Simulation summary

r2SCAN meta-GGA predicts that rhombohedral GaPt6Ba2As (R-3m) has a 4p-projected electron count per Ga site in the occupied bands of 2.4, a centroid of the occupied Ga 4p PDOS (EF = 0) of -3.44 eV, a 4s-projected electron count per As site in the occupied bands of 1.5, a centroid of the occupied As 4s PDOS (EF = 0) of -12.73 eV, a 4p-projected electron count per As site in the occupied bands of 3.8 and a centroid of the occupied As 4p PDOS (EF = 0) of -4.82 eV. r2SCAN meta-GGA predicts that orthorhombic Cu4Ho3Ge4 (Immm) has a N(EF) of 0.19 per eV per atom. r2SCAN+rVV10 predicts that monoclinic USc2Rb2S6 (C2/m) has an energy of cohesion of 5.11 eV per atom, a calculated density of 3.84 g/cm³ and an energy of formation including the spin-orbit interaction of -1.972 eV per atom. r2SCAN meta-GGA gives orthorhombic RhCa2Ge (Amm2) an EFG tensor eigenvalue Vzz for Rh of -4.36 ×10²¹ V/m², an electric field gradient asymmetry η at the rhodium nucleus of 0.19, an EFG tensor eigenvalue Vzz for Ge of 3.96 ×10²¹ V/m², an electric field gradient asymmetry η at the germanium nucleus of 0.43, an absolute value of the nuclear quadrupole coupling constant of germanium of 18.8 MHz and a max. NQR freq. (Ge) of 3.08 MHz. r2SCAN meta-GGA gives tetragonal InZn2RuBa (P4/mmm) a small-sphere absorption in water over the 400–700 nm range of 15 μm²/μm³ and a small-sphere absorption in water over the 700–1350 nm range of 10 μm²/μm³. r2SCAN meta-GGA gives orthorhombic GaPt3Sr4 (Pmm2) a C44 of 20.6 GPa, a C55 of 25.0 GPa and a C66 of 24.5 GPa. r2SCAN meta-GGA gives orthorhombic In2PdY (Cmcm) a bandwidth of hyperbolic dispersion of 0.00 eV and an average interband contribution to Im(ε) in the 800–2500 nm range of 30. r2SCAN+rVV10 shifted to the HSE06 gap predicts that tetragonal Rb2IF (P4/nmm) has an index of refraction at 589 nm for light polarized perpendicular to the c-axis of 1.67 and a refractive index nc at 589 nm of 1.65.